Simulation summary

| Formula | Space group | System | experiment | Functional | Remark | CBM depth below vacuum [eV] |
|---|---|---|---|---|---|---|
| YSiTe₃ | P-31m | sheet, thickness 1 layer | - | r2SCAN+rVV10 | - | 4.67 |
| LaBrI₂ | - | S-for-Br substitution in a sheet, 1-in-8 replacement | - | r2SCAN meta-GGA | - | 5.85 |
| tetragonal YOCl(100) | P4/nmm | slab thickness = 3.9 Å | - | DFT-LDA | - | 2.67 |
| CsSnSbBr₆(11-20) | P312 | slab thickness = 11.2 Å | - | GGA-PBEsol | - | 4.07 |
| KAuS3 | C2/c | (001) surface, 13.8 Å film | - | AM05 | - | 2.73 |
| Sr₂Ti₂Bi₂OF₂(100) | I4/mmm | slab thickness = 4.1 Å | - | HISS+SOC | doubtful: this k-mesh is coarse for a metal | 3.11 |
| Ba₂TaN₃(001) | C2/c | slab thickness = 6.6 Å | - | HSE06 hybrid DFT | - | 1.41 |
| brookite TiO2 | Pbca | (010) surface, 13.8 Å film | TiO2 (phase not stated): electron affinity 4.2 eV (approximate, solar cell photoanode) | BLYP | - | 5.16 |
| KCNS | - | (010) film, t ≈ 13 Å, outermost S atoms replaced with Te | - | rVV10 | - | 2.13 |
| PbSnSe₂(100) | P4/nmm | slab thickness = 8.5 Å | - | HSE03 | - | 3.59 |
| HfSnPtSe6 | - | sheet | - | HSEsol | - | 4.74 |
| Pb₂Sn₂SeTe₃(10-10) | R-3m | slab thickness = 6.4 Å | - | r2SCAN meta-GGA | - | 4.27 |
| MgGeN₂(110) | I-42d | slab thickness = 5.0 Å | - | DFT-LDA | - | 3.80 |
| Fr₂TeS₂(110) | Cmc2₁ | slab thickness = 12.8 Å | - | TASK | - | 1.03 |
| MgS | P42/mnm | (101) surface, 10.5 Å film | - | DFT-LDA | - | 3.29 |
| AgBr3 | R-3m | (11-20) surface, 12.5 Å film | - | HSEsol | - | 5.54 |